First-principles data

| Formula | Space group | Theory | Result |
|---|---|---|---|
| La4YAg5 | P4/mmm | DFT (r2SCAN) | n(La 5d) per atom summed over filled states 2.3; centre of gravity of the occupied La 5d states with respect to the Fermi energy -1.71 eV; n(La 4f) per atom summed over filled states 0.1; centre of gravity of the occupied La 4f states with respect to the Fermi energy -1.47 eV; n(Y 4d) per atom summed over filled states 2.0; centre of gravity of the occupied Y 4d states with respect to the Fermi energy -1.88 eV |
| Pd2AuF8 (palladium gold fluoride) | C2/m | DFT (r2SCAN) | n(Pd 4d) per atom summed over filled states 8.0; Pd 4d-band center vs. VBM (occupied states) -2.95 eV; n(Au 5d) per atom summed over filled states 9.0; Au 5d-band center vs. VBM (occupied states) -2.55 eV; n(F 2p) per atom summed over filled states 5.5; F 2p-band center vs. VBM (occupied states) -4.10 eV |
| C12H14O4S | P2_1 | r2SCAN+rVV10 | n(S 3p) per atom summed over filled states 1.7; S 3p-band center vs. VBM (occupied states) -6.20 eV |
| La3Mg2Ge4 (lanthanum magnesium germanide) | C2/m | DFT (r2SCAN) | n(La 5d) per atom summed over filled states 2.2; centre of gravity of the occupied La 5d states with respect to the Fermi energy -2.31 eV; n(La 4f) per atom summed over filled states 0.2; centre of gravity of the occupied La 4f states with respect to the Fermi energy -1.66 eV; n(Ge 4s) per atom summed over filled states 1.4; centre of gravity of the occupied Ge 4s states with respect to the Fermi energy -8.50 eV |
| PbInBr2Cl | Cmcm | r2SCAN+rVV10 | n(Br 4p) per atom summed over filled states 5.4; Br 4p-band center vs. VBM (occupied states) -2.20 eV; n(Cl 3p) per atom summed over filled states 5.4; Cl 3p-band center vs. VBM (occupied states) -2.91 eV |
| Sb(HF2)F4 | C2/m | r2SCAN+rVV10 | n(F 2p) per atom summed over filled states 5.6; F 2p-band center vs. VBM (occupied states) -2.01 eV |
| La12Ru6Sn | Im-3 | DFT (r2SCAN) | n(Sn 5s) per atom summed over filled states 1.5; centre of gravity of the occupied Sn 5s states with respect to the Fermi energy -6.99 eV; n(Sn 5p) per atom summed over filled states 2.9; centre of gravity of the occupied Sn 5p states with respect to the Fermi energy -1.68 eV |
| SrZn6Ga2 intermetallic | P4/mmm | DFT (r2SCAN) | n(Zn 3d) per atom summed over filled states 10; centre of gravity of the occupied Zn 3d states with respect to the Fermi energy -7.84 eV; n(Ga 4s) per atom summed over filled states 1.5; centre of gravity of the occupied Ga 4s states with respect to the Fermi energy -6.69 eV; n(Ga 4p) per atom summed over filled states 3.3; centre of gravity of the occupied Ga 4p states with respect to the Fermi energy -2.88 eV |
| Sc4NiZn | F-43m | DFT (r2SCAN) | n(Sc 3d) per atom summed over filled states 1.9; centre of gravity of the occupied Sc 3d states with respect to the Fermi energy -1.27 eV; n(Ni 3d) per atom summed over filled states 8.9; centre of gravity of the occupied Ni 3d states with respect to the Fermi energy -2.32 eV; n(Zn 3d) per atom summed over filled states 9.9; centre of gravity of the occupied Zn 3d states with respect to the Fermi energy -7.08 eV |
| CsAuBr6 (cesium gold bromide) | P-1 | r2SCAN+rVV10 | n(Cs 5p) per atom summed over filled states 6.0; Cs 5p-band center vs. VBM (occupied states) -6.79 eV; n(Au 5d) per atom summed over filled states 9.2; Au 5d-band center vs. VBM (occupied states) -3.81 eV; n(Br 4p) per atom summed over filled states 5.3; Br 4p-band center vs. VBM (occupied states) -1.73 eV |
| C12H9BrN4O | P-1 | r2SCAN+rVV10 | n(C 2p) per atom summed over filled states 2.7; C 2p-band center vs. VBM (occupied states) -5.31 eV; n(H 1s) per atom summed over filled states 0.7; H 1s-band center vs. VBM (occupied states) -6.39 eV; n(O 2p) per atom summed over filled states 4.6; O 2p-band center vs. VBM (occupied states) -3.26 eV |
| ordered LaSe0.5S0.5 | Pmmn | r2SCAN+rVV10 | n(La 5d) per atom summed over filled states 2.1; n(La 4f) per atom summed over filled states 0.2; centre of gravity of the occupied La 4f states with respect to the Fermi energy -2.33 eV; n(Se 4p) per atom summed over filled states 4.4; centre of gravity of the occupied Se 4p states with respect to the Fermi energy -4.40 eV; n(S 3p) per atom summed over filled states 4.5 |
| K2ZnGeS4 | I-4 | r2SCAN+rVV10 | n(K 3p) per atom summed over filled states 6.0; K 3p-band center vs. VBM (occupied states) -12.85 eV; n(Zn 3d) per atom summed over filled states 10; Zn 3d-band center vs. VBM (occupied states) -6.01 eV; n(Ge 4s) per atom summed over filled states 1.2; Ge 4s-band center vs. VBM (occupied states) -9.86 eV |
| Y5GeSi2 | I4/mcm | DFT (r2SCAN) | n(Y 4d) per atom summed over filled states 2.1; centre of gravity of the occupied Y 4d states with respect to the Fermi energy -1.87 eV; n(Ge 4s) per atom summed over filled states 1.4; centre of gravity of the occupied Ge 4s states with respect to the Fermi energy -8.46 eV; n(Ge 4p) per atom summed over filled states 3.3; centre of gravity of the occupied Ge 4p states with respect to the Fermi energy -2.27 eV |
| MnGaSi (manganese gallium silicide) | I4/mmm | DFT (r2SCAN) | n(Mn 3d) per atom summed over filled states 6.2; centre of gravity of the occupied Mn 3d states with respect to the Fermi energy -1.70 eV; n(Ga 4s) per atom summed over filled states 1.1; centre of gravity of the occupied Ga 4s states with respect to the Fermi energy -6.49 eV; n(Ga 4p) per atom summed over filled states 2.1; centre of gravity of the occupied Ga 4p states with respect to the Fermi energy -3.56 eV |
| Pd6Zn5Sb (palladium zinc antimonide) | Cmmm | DFT (r2SCAN) | n(Sb 5p) per atom summed over filled states 3.7; centre of gravity of the occupied Sb 5p states with respect to the Fermi energy -4.41 eV |
| BaPtAs2 (barium platinum arsenide) | P2/m | r2SCAN+rVV10 | n(Ba 5p) per atom summed over filled states 6.0; centre of gravity of the occupied Ba 5p states with respect to the Fermi energy -13.87 eV; n(Pt 5d) per atom summed over filled states 9.0; centre of gravity of the occupied Pt 5d states with respect to the Fermi energy -3.77 eV; n(As 4s) per atom summed over filled states 1.7; centre of gravity of the occupied As 4s states with respect to the Fermi energy -11.29 eV |
| ZrCoBN | P4/nmm | DFT (r2SCAN) | n(N 2p) per atom summed over filled states 4.1; centre of gravity of the occupied N 2p states with respect to the Fermi energy -5.46 eV |
| C15H10F3N5O2 | P-1 | r2SCAN+rVV10 | n(C 2p) per atom summed over filled states 2.6; C 2p-band center vs. VBM (occupied states) -5.35 eV; n(H 1s) per atom summed over filled states 0.6; H 1s-band center vs. VBM (occupied states) -6.38 eV; n(O 2p) per atom summed over filled states 4.4; O 2p-band center vs. VBM (occupied states) -4.04 eV |
| CsYSn2Cl8 (cesium yttrium tin chloride) | P-1 | r2SCAN+rVV10 | n(Cs 5p) per atom summed over filled states 6.0; Cs 5p-band center vs. VBM (occupied states) -6.80 eV; n(Y 4d) per atom summed over filled states 1.6; n(Sn 5s) per atom summed over filled states 1.9; Sn 5s-band center vs. VBM (occupied states) -4.24 eV; n(Sn 5p) per atom summed over filled states 1.4 |
| CsRbFeF6 | I-4m2 | r2SCAN+U | n(F 2p) per atom summed over filled states 5.6; F 2p-band center vs. VBM (occupied states) -2.60 eV |
| CaIr2Al2 intermetallic | P4/mbm | DFT (r2SCAN) | n(Ir 5d) per atom summed over filled states 8.3; centre of gravity of the occupied Ir 5d states with respect to the Fermi energy -2.97 eV; n(Al 3p) per atom summed over filled states 2.3; centre of gravity of the occupied Al 3p states with respect to the Fermi energy -4.03 eV |
| AgCuCl4 | C2/c | r2SCAN+U+rVV10 | n(Ag 4d) per atom summed over filled states 9.5; Ag 4d-band center vs. VBM (occupied states) -3.33 eV; n(Cu 3d) per atom summed over filled states 9.3; Cu 3d-band center vs. VBM (occupied states) -3.85 eV; n(Cl 3p) per atom summed over filled states 5.5; Cl 3p-band center vs. VBM (occupied states) -2.62 eV |
| AlI3Cl4 | Pmn2_1 | r2SCAN+rVV10 | n(Al 3p) per atom summed over filled states 1.5; n(I 5p) per atom summed over filled states 4.8; I 5p-band center vs. VBM (occupied states) -2.07 eV; n(Cl 3p) per atom summed over filled states 5.5; Cl 3p-band center vs. VBM (occupied states) -2.15 eV |